Computed values

(CH2)_S in free-standing monolayer 2H-MoS2 | HSE (remark: not checked against measurements) | formation energy when neutral (from graphite, H2 gas and α-S) 2.18 eV